DFT results

| Compound | System | Theory | Net moment [μB per atom] |
|---|---|---|---|
| rhombohedral chromium(III) chloride | two-dimensional crystal, 1-layer slab | rev-vdW-DF2+SOC | 0.8 |